Computed values

formula & method & E_seg relative to the bulk [eV] & change in electron Schottky barrier height [eV] \\
\hline
B substituting for Si in plane 2 (site 1, 4 Si neighbors) at the a-Ti0.50Si0.50/Si interface, sample 14 & r2SCAN (VASP, unrelaxed, cells: 4, k points: 2) & -0.73 & 0.172 \\